Simulation summary

clean (110) surface of tungsten, surface W atom (bonded to H and 10 W; level with the adsorbate-free surface's top heavy atom) beside intact adsorbed SiMe3(NEt2), coverage 0.88 × 10¹⁴ cm⁻²; r2SCAN ΔSCF on r2SCAN+rVV10 geometries (remark: its lab check passed, but had no case like this); BE(W 4f7/2) relative to the Fermi edge with single-line experimental calibration: 31.14 eV; W 4f7/2 BE shift from the substrate signal: -0.25 eV; ΔBE_initial(W 4f7/2) vs. substrate peak: -0.08 eV; core-hole screening contribution to the W 4f7/2 BE shift relative to the substrate signal: -0.17 eV
TaN(100) (cubic, clean, distorted), W atom (in C12H30N4W; bonded to 4 N, and to N of the surface) of reacted W(NtBu)2(NMe2)2 (split into C10H24N3W (on N and Ta) and C2H6N (on Ta)), coverage 0.65 × 10¹⁴ cm⁻²; RPBE ΔSCF on r2SCAN+rVV10 geometries (remark: its lab check passed, but had no case like this; the thin slab distorts; the surface is metastable, as it has a lower form; the slab is probably too thin, so it may be 0.4 eV off; its calibration, in a metal, may not carry over; other products may be lower; less sure for a transition metal in a compound); BE(W 4f7/2) relative to the Fermi edge with single-line experimental calibration: 32.44 eV
clean C54-TiSi<sub>2</sub>(001), W atom (in Cl4W; bonded to 4 Cl, and to 2 Si and 2 Ti of the surface) of reacted WCl5 (split into Cl4W (on Si and Ti) and Cl (on Ti)), coverage 0.64 × 10¹⁴ cm⁻²; r2SCAN ΔSCF on r2SCAN+rVV10 geometries (remark: its lab check passed, but had no case like this; the thin slab distorts; the surface is metastable, as it has a lower form; its calibration, in a metal, may not carry over; other products may be lower; about the mean of a spin-split line; less sure for a transition metal in a compound); BE(W 4f7/2) relative to the Fermi edge with single-line experimental calibration: 31.69 eV
Mo(110), with half a layer of O in threefold hollows (2×1), W atom (in Cl4W; bonded to 4 Cl, and to 2 O of the surface) of reacted WCl5 (split into Cl4W (on Mo and O) and Cl (on Mo)), coverage 0.89 per nm²; r2SCAN ΔSCF on r2SCAN+rVV10 geometries (remark: its lab check passed, but had no case like this; its calibration, in a metal, may not carry over; other products may be lower; about the mean of a spin-split line; may include a change of magnetic state; less sure for a transition metal in a compound); BE(W 4f7/2) relative to the Fermi edge with single-line experimental calibration: 32.74 eV
clean (111) surface of copper, W atom (in Cl4W; bonded to 4 Cl, and to 4 Cu of the surface) of the adsorbed product of the step WCl5 → WCl4* + Cl*, coverage 1.14 × 10¹⁴ cm⁻²; r2SCAN ΔSCF on r2SCAN+rVV10 geometries (remark: its lab check passed, but had no case like this; may be in another magnetic state; its calibration, in a metal, may not carry over; the product may have lower forms; less sure for a transition metal in a compound); BE(W 4f7/2) relative to the Fermi edge with single-line experimental calibration: 31.39 eV